1. cubic Na14Ba14CaN6 in Fm-3m, cubic: r²SCAN Ba 5d contribution to N(EF) in states per eV per Ba atom 0.45, Ca 3d contribution to N(EF) in states per eV per Ca atom 0.018, N 2p contribution to N(EF) in states per eV per N atom 0.11
2. Y12Ni6Bi in Im-3: r²SCAN Y 4d contribution to N(EF) in states per eV per Y atom 0.86, Ni 3d contribution to N(EF) in states per eV per Ni atom 0.46, Bi 6s contribution to N(EF) in states per eV per Bi atom 0.046, Bi 6p contribution to N(EF) in states per eV per Bi atom 0.26
3. Ti5Re24 in I-43m: r²SCAN Ti 3d contribution to N(EF) in states per eV per Ti atom 0.92, Re 5d contribution to N(EF) in states per eV per Re atom 0.78
4. monoclinic Cs3ThNp2Se6 in C2/m, monoclinic: r2SCAN+rVV10 Th 6d contribution to N(EF) in states per eV per Th atom 0.76, Th 5f contribution to N(EF) in states per eV per Th atom 0.25, Np 6d contribution to N(EF) in states per eV per Np atom 0.73, Np 5f contribution to N(EF) in states per eV per Np atom 0.21, Se 4p contribution to N(EF) in states per eV per Se atom 0.049
5. cubic LiPtBe4 in F-43m, cubic: r²SCAN Pt 5d contribution to N(EF) in states per eV per Pt atom 0.23
6. hexagonal Zr6SnBi2 in P-62m, hexagonal: r²SCAN Zr 4d contribution to N(EF) in states per eV per Zr atom 0.36, Sn 5s contribution to N(EF) in states per eV per Sn atom 0.003, Sn 5p contribution to N(EF) in states per eV per Sn atom 0.033, Bi 6s contribution to N(EF) in states per eV per Bi atom 0.002, Bi 6p contribution to N(EF) in states per eV per Bi atom 0.036
7. Ca3Zn3In in C2/m: r²SCAN Ca 3d contribution to N(EF) in states per eV per Ca atom 0.65, Zn 3d contribution to N(EF) in states per eV per Zn atom 0.007, In 5s contribution to N(EF) in states per eV per In atom 0.027, In 5p contribution to N(EF) in states per eV per In atom 0.59
8. monoclinic MgHfZn11 in C2/m, monoclinic: r²SCAN Hf 5d contribution to N(EF) in states per eV per Hf atom 1.01, Zn 3d contribution to N(EF) in states per eV per Zn atom 0.006
9. tetragonal CuAu6Ge in I4/mmm, tetragonal: r²SCAN Cu 3d contribution to N(EF) in states per eV per Cu atom 0.092, Au 5d contribution to N(EF) in states per eV per Au atom 0.090, Ge 4s contribution to N(EF) in states per eV per Ge atom 0.11, Ge 4p contribution to N(EF) in states per eV per Ge atom 0.47
10. orthorhombic CuSbOTe in Pbcm, orthorhombic: r²SCAN Cu 3d contribution to N(EF) in states per eV per Cu atom 0.034, Sb 5s contribution to N(EF) in states per eV per Sb atom 0.005, Sb 5p contribution to N(EF) in states per eV per Sb atom 0.019, O 2p contribution to N(EF) in states per eV per O atom 0.005, Te 5s contribution to N(EF) in states per eV per Te atom 0.001, Te 5p contribution to N(EF) in states per eV per Te atom 0.084
11. tetragonal Ca2MgGa4Al3 in P-4m2, tetragonal: r²SCAN Ca 3d contribution to N(EF) in states per eV per Ca atom 0.17, Ga 4s contribution to N(EF) in states per eV per Ga atom 0.040, Ga 4p contribution to N(EF) in states per eV per Ga atom 0.24, Al 3p contribution to N(EF) in states per eV per Al atom 0.11
12. orthorhombic Sc6CrRh5 in Immm, orthorhombic: r²SCAN Sc 3d contribution to N(EF) in states per eV per Sc atom 0.19, Cr 3d contribution to N(EF) in states per eV per Cr atom 0.18, Rh 4d contribution to N(EF) in states per eV per Rh atom 0.21
13. orthorhombic WNiPt2 in Pmmm, orthorhombic: r²SCAN W 5d contribution to N(EF) in states per eV per W atom 0.93, Ni 3d contribution to N(EF) in states per eV per Ni atom 0.83, Pt 5d contribution to N(EF) in states per eV per Pt atom 0.36
14. tetragonal NbPd9Sn2 in P4/mmm, tetragonal: r²SCAN Nb 4d contribution to N(EF) in states per eV per Nb atom 0.89, Pd 4d contribution to N(EF) in states per eV per Pd atom 0.20, Sn 5s contribution to N(EF) in states per eV per Sn atom 0.009, Sn 5p contribution to N(EF) in states per eV per Sn atom 0.46
15. nickelphosphide (trinickel phosphide): r²SCAN Ni 3d contribution to N(EF) in states per eV per Ni atom 0.56, P 3p contribution to N(EF) in states per eV per P atom 0.27
16. tetragonal ThGeS in I4/mmm, tetragonal: r²SCAN Th 6d contribution to N(EF) in states per eV per Th atom 0.18, Th 5f contribution to N(EF) in states per eV per Th atom 0.16, Ge 4s contribution to N(EF) in states per eV per Ge atom 0.041, Ge 4p contribution to N(EF) in states per eV per Ge atom 0.22, S 3p contribution to N(EF) in states per eV per S atom 0.025